Computed values

formula	space group	system	method	remark	substitutional energy [eV]
cubic red copper oxide	Pn$\bar{3}$m	substitutional rhenium impurity at the copper site, 1 in every 16 substituted	DFT (r2SCAN)	-	3.43
orthorhombic Cu$_{10}$InLa	Pmmm	substitutional platinum impurity at the copper site (site 3 of 5), 1 in every 20 substituted	vdW-DF-C09	doubtful: it includes the strain energy of another functional's geometry	-0.80
GaAlTe2	P-6m2	Zn substituting for Ga, 1 in 8	r²SCAN+D3(BJ)	doubtful	0.43
trigonal mercury monoxide	P3$_2$21	substitutional selenium impurity at the mercury site, 1 in every 12 substituted	TM	doubtful: it includes the strain energy of another functional's geometry	1.08
orthorhombic GeRh$_2$SiSr	Cmme	substitutional arsenic impurity at the silicon site, 1 in every 6 substituted	r²SCAN+SOC	doubtful: it includes the strain energy of another functional's geometry	0.19
monoclinic Mo$_3$NbS$_3$Se$_5$	Cm	substitutional nitrogen impurity at the sulfur site (next to 2 Mo and 1 Nb), 1 in every 6 substituted	r²SCAN+rVV10	doubtful: it includes the strain energy of another functional's geometry	1.72
In2Ga4Te5Se	-	Sb substituting for Te (site 3 of 5) in a sheet, 1 in 15	r²SCAN+D4	doubtful	1.62
tetragonal CFeY$_2$Zn	P4/mmm	substitutional copper impurity at the iron site, 1 in every 6 substituted	DFT (PBEsol)	-	0.92